DFT results

Within r²SCAN, hexagonal Ni3Sn is found to have a unit cell dimension a of 5.251 angstrom, a c-axis length of 4.211 angstrom, a theoretical density of 9.735 g/cm3, an average nearest-neighbour interatomic distance of 2.541 angstrom and an average nearest-neighbor distance around Ni (CN = 12) of 2.604 angstrom. Experiment gives Ni3Sn (P63/mmc) a = 5.298 Å (Mg3Cd type, LT, annealed at 700 °C, in Ni-P-Sn multiphase sample, XRD).

Within vdW-DF-cx, AlGaN2 in P3m1 (1 + 1 superlattice) is found to have a hole effective mass (harmonic mean over directions) of 0.626 m_e, a Voigt–Reuss–Hill shear modulus of 110.2 GPa, a Hill Young's modulus E_H of 276.7 GPa, a VRH Poisson's ratio of 0.256, an empirical-model Hv of 16.64 GPa and a longitudinal acoustic velocity (polycrystalline average) of 8.497 km/s.

Within PBEsol, strontium trisulfide in Aea2 is found to have a calculated E_g of 0.8 eV.

NiPtSi in P4/nmm was studied in LAK, where its electronic density of states near the Fermi level (within about 0.4 eV) equals 0.157 states/eV per atom.

Fe2GaGe in Fm-3m was studied in r²SCAN (remark: doubtful: it includes the strain energy of another functional's geometry), where its E_f equals 0.3 eV per atom.

AgAl in P2_1/m was studied in r²SCAN, where its theoretical density equals 6.652 g/cm3, its average nearest-neighbour interatomic distance equals 2.683 angstrom, its unit cell dimension a equals 6.661 angstrom, its unit-cell parameter b equals 3.011 angstrom, its c-axis length equals 6.738 angstrom and its conventional unit cell angle β equals 95.09 degrees.

Within r²SCAN, Na2Sr2ZnHgBi2 in P-4m2 ((2,2) superlattice) is found to have a calculated E_g of 0.6 eV.

Within HISS, FeCoRuGe in P3m1 ((3,3) superlattice) is found to have a volume of 12 A^3/atom.

Within r²SCAN, V2MnAl in P4_2/mmc is found to have an electronic density of states near the Fermi level (within about 0.4 eV) of 0.748 states/eV per atom.

MnFeCo2Ge2 in P2_1/c ((2,2) superlattice) was studied in r²SCAN, where its electronic density of states near the Fermi level (within about 0.4 eV) equals 0.534 states/eV per atom, its spin polarization near the Fermi level equals -33.21 % and its largest on-site spin moment equals 3.567 μ_B.

CsTmO2 in R-3m was studied in PBEsol+U, where its electronic density of states near the Fermi level (within about 0.4 eV) equals 0.649 states/eV per atom, its spin polarization near the Fermi level equals -94.88 % and its largest on-site spin moment equals 1.787 μ_B.

Within r²SCAN, Sc2Ir4SnGe in P4/nmm (2 + 2 superlattice) is found to have a theoretical density of 13.77 g/cm3, an average nearest-neighbour interatomic distance of 2.737 angstrom, a unit cell dimension a of 4.218 angstrom, a c-axis length of 14.23 angstrom, an average nearest-neighbor distance around Sn (CN = 12) of 2.867 angstrom and an average nearest-neighbor distance around Ge (CN = 12) of 2.802 angstrom.

Within r²SCAN, NbRuCo in P6_3/mmc is found to have a theoretical density of 10.27 g/cm3, an average nearest-neighbour interatomic distance of 2.508 angstrom, a unit cell dimension a of 4.216 angstrom, a c-axis length of 5.312 angstrom and an average nearest-neighbor distance around Nb (CN = 11) of 2.659 angstrom.

Within MACE-MPA-0 (machine-learned potential), Zr3Ta3AlIr in R3 (1 + 1 superlattice) is found to have a bulk elastic modulus of 151 GPa.

Ag2Au2SnGeO4 in P-1 ((2,2) superlattice) was studied in SevenNet-l3i5 (machine-learned potential), where its volume equals 17 A^3/atom.

ordered Cu3Si0.5Ge0.5 in Pmm2 ((1,1) superlattice) was studied in r²SCAN, where its theoretical density equals 8.318 g/cm3, its average nearest-neighbour interatomic distance equals 2.531 angstrom, its unit cell dimension a equals 4.126 angstrom, its unit-cell parameter b equals 5.207 angstrom, its c-axis length equals 4.479 angstrom and its average nearest-neighbor distance around Ge (CN = 12) equals 2.584 angstrom.